Simulation summary

PET-OMat-S (machine-learned potential) gives AgInSSe (R3m) a frequency of the lowest Γ-point optical mode (negative values denote imaginary frequencies) of 62.28 1/cm.